Q: What does DFT-PBEsol give for HgSnAsSb (space group I212121) (on the lattice of CdSnAsSb)?
A: The electronic DOS in a window of about ±0.2 eV centered on the Fermi energy is 0.090 states/eV per atom.

Q: What does DFT-PBEsol give for LiZrIrNi (space group F-43m, no. 216)?
A: The electronic DOS in a window of about ±0.2 eV centered on the Fermi energy is 0.351 states/eV per atom, the average band velocity magnitude at E_F is 3.386 10⁵ m/s, the modulus of rigidity (Hill average) is 20.19 GPa, the VRH Young's modulus is 57.96 GPa, the C11 is 151.9 GPa and the C12 is 148.8 GPa.

Q: What does N12 give for ZnAgIn (space group P4/nmm, no. 129)?
A: The electronic DOS in a window of about ±0.2 eV centered on the Fermi energy is 0.251 states/eV per atom.

Task: estimate the r²SCAN+SOC result for LaRhAs (space group I4₁md, no. 109) (ε_biax = -1.5% in the (001) plane).
Answer: electronic DOS in a window of about ±0.2 eV centered on the Fermi energy 0.502 states/eV per atom, strain energy 3.526 meV per atom and direction-averaged in-plane stress σ_ip (positive for tension) -1.657 GPa

Q: What does DFT (LDA) give for TaZrMoS6 (space group P3m1)?
A: The electronic DOS in a window of about ±0.2 eV centered on the Fermi energy is 0.438 states/eV per atom.

Q: What does DFT-PBEsol give for Hf₂InN (space group R-3m, no. 166)?
A: The electronic DOS in a window of about ±0.2 eV centered on the Fermi energy is 0.361 states/eV per atom, the average band velocity magnitude at E_F is 4.527 10⁵ m/s, the modulus of rigidity (Hill average) is 84.70 GPa, the VRH Young's modulus is 214.5 GPa, the C11 is 287.9 GPa and the C12 is 71.61 GPa.

Q: What does r²SCAN+D3(BJ) give for Y₂CuZnAs₂O₂ (space group P-4m2, no. 115)?
A: The electronic DOS in a window of about ±0.2 eV centered on the Fermi energy is 0.182 states/eV per atom.

Q: What does r²SCAN+SOC give for Nb₂W₂CN₃ (space group Pmm2, no. 25)?
A: The electronic DOS in a window of about ±0.2 eV centered on the Fermi energy is 0.282 states/eV per atom.

Task: estimate the DFT-HSE06 result for Rh₂In₂Sn (space group P-3m1, no. 164) (ε_biax = +1.5% in the (0001) plane).
Answer: electronic DOS in a window of about ±0.2 eV centered on the Fermi energy 0.354 states/eV per atom, strain energy 6.692 meV per atom and direction-averaged in-plane stress σ_ip (positive for tension) 3.620 GPa

Task: estimate the r²SCAN+D3(BJ)-ATM result for Nb₂Ag (space group I4/mcm, no. 140) (remark: doubtful: the average over energy may be far from the value at the Fermi level itself, and can even change the other way).
Answer: electronic DOS in a window of about ±0.2 eV centered on the Fermi energy 1.088 states/eV per atom

Q: What does DFT-r2SCAN give for TaWSe₂Te₂ (space group P3m1, no. 156) (ε_biax = +0.5% in the (0001) plane)?
A: The electronic DOS in a window of about ±0.2 eV centered on the Fermi energy is 0.476 states/eV per atom.

Q: What does DFT-HSE06 give for MoIr₂Al (space group P4/mmm, no. 123)?
A: The electronic DOS in a window of about ±0.2 eV centered on the Fermi energy is 0.186 states/eV per atom and the average band velocity magnitude at E_F is 10.37 10⁵ m/s.